DFT results

Crystal	Case	Theory	Remark	Result
amorphous WO3 with 4.1 OH per nm² (a model of tungsten's native oxide)	reaction O-H* + HfCl4 → O-HfCl3* + HCl at a full inhibitor layer of (dimethylamino)trimethylsilane (bound by SiMe3(NMe2) + H* → SiC3H9* + C2H7N; 2.7 per nm²), less one molecule per cell,, 1.46 nm² cell	HSE06-D3(BJ)//r²SCAN+rVV10	not checked against measurements; from a constrained structure, not a true saddle; one patch of a glass that a learned potential made	ETS relative to the separated reactants 0.69 eV; activation barrier from the adsorbed state 1.98 eV; ΔETS = ETS(with inhibitor) − ETS(without inhibitor), best site on each surface 1.56 eV
gas-phase ion-pair formation e⁻ + Ti(NMe2) → Ti⁺ + NMe2⁻ + e⁻	-	r²SCAN-D4//ωB97X-D3(BJ)	not checked against measurements; a ground state's spin is unsure	thermochemical onset at 0 K 9.19 eV
gaseous Co(acac)⁻	quartet, anion of: (acetylacetonato)cobalt	ωB97X-D3(BJ)	-	shortest center-to-ligand Co-O distance 2.034 Å; maximum Co–O distance (central atom to ligand) 2.065 Å; O–Co–O angle 92 deg
TiO2 in the rutile structure with Al on 1 of the Ti sites and H on 1 of the interstitial sites in 8 formula units	lowest arrangement found, (101) film clamped to the lattice of IrO2, space group P1, the ideal rutile cell's axes, single domain at 0 K and fixed strain	DFT-PBEsol	the same calculation in r2SCAN+rVV10 missed its lab check; for one orientation of the dopants; the cell is polar, so this may be a frozen ferroelectric's response; undoped rutile TiO2 comes out much too soft	effective dielectric constant perpendicular to the film plane over a ±1 MV/cm field range 156; electric-field-induced polarisation at 1 MV/cm along the stiffer of the two film-normal directions 11.85 μC/cm2; dielectric energy storage density under 1 MV/cm perpendicular to the film for the stiffer field sign 5.47 J/cm³
bare α-Al2O3(0001)	surface Al atom (bonded to 3 O, and to O of the adsorbate; 0.2 Å above the adsorbate-free surface's top heavy atom) beside reacted SiMe3(OMe) (split into C3H9OSi (on Al and O) and CH3 (on Al)), coverage 0.73 per nm²	r²SCAN on r²SCAN+rVV10 geometries	other products may be lower	Al Bader charge (ground state) 2.47 e; Bader charge on core-ionised Al, counting the hole's positive charge 2.97 e
Sr3Ti2O7:La,Al (RP structure, 1 La_Sr and 1 Al_Ti per 2 f.u.)	lowest arrangement found, stress-free, space group Pm, the ideal Ruddlesden-Popper cell's axes a ≤ b	DFT-PBEsol	not checked against measurements; functionals disagree on whether it's polar; includes local shifts around the defects	average Ti polar off-centering along a 0.002 Å; average b-axis polar displacement of titanium atoms 0.002 Å; mean polar off-centring of titanium along the c axis 0.005 Å
gas-phase reaction GaMe2(NiPr2) → GaMe2(NHiPr) + propene	-	r²SCAN-D4//PBE0-D3(BJ)	not checked against measurements	enthalpy of activation at 298 K (one step) 260.1 kJ/mol
F atom elimination from MoOF upon gas-phase electron capture to leave the MoO⁻ anion	-	B2GP-PLYP-D3(BJ)//ωB97X-D3(BJ)	not checked against measurements; a ground state's spin is unsure	thermochemical onset at 0 K 5.00 eV
anatase cell of 8 TiO2 units with 2 of its titanium atoms replaced by tellurium	one quasi-random cell, stress-free, space group P-1, the ideal anatase cell's axes a ≤ b, single domain at 0 K and fixed strain	DFT-PBEsol	the same calculation in r2SCAN+rVV10 missed its lab check	directionally averaged static relative permittivity εr 41.5; εs along a 27.4; static permittivity in the b direction 47.7; static dielectric constant along c 49.5
Ga vacancy with extra H near the interface of a-HfO2 deposited on a-InGa3Zn2O8	3.0 Å into the amorphous InGa3Zn2O8 from interface 1	HISS	one site in one model; includes a wider rearrangement of the stack; not checked against measurements	binding energy of H relative to a free H atom (positive if bound), charge state 0 before and after binding 4.07 eV; binding energy of H relative to a free H atom (positive if bound), charge state -1 before and after binding 3.79 eV; energy released on binding a free H atom, with the Fermi level at the conduction-band minimum of amorphous InGa3Zn2O8 3.36 eV
gaseous Mo(allyl)2	name: bis(allyl)molybdenum	r²SCAN-D4//ωB97X-D3(BJ)	not checked against measurements; a ground state's spin is unsure	vertical ionization potential 6.78 eV; adiabatic IP 6.24 eV; electron affinity at the fixed neutral geometry 0.28 eV; adiabatic electron affinity (EA_a) 0.76 eV; vertical photodetachment energy of the anion 1.33 eV
amorphous InGaZnO4	O atom (bonded to 1 Ga and 3 Zn; 3.39 Å from the defect) at interstitial H (charge -1; as H on metal; nearest metals Zn at 1.7 Å, In at 1.9 Å, Zn at 2.7 Å, In at 2.9 Å and Ga at 3.3 Å)	DFT-r2SCAN	not checked against measurements; a learned potential made the glass; usually not the lowest form at this charge; includes a lasting rearrangement of the glass; without the cell's charged background, about 0.2 eV higher per unit of positive charge; with the core hole its sign may differ	O 1s binding energy shift without final-state effects, relative to the O average in the defect-free film 0.20 eV; initial-state O 1s core-level binding energy shift relative to the same atom in the defect-free structure -0.25 eV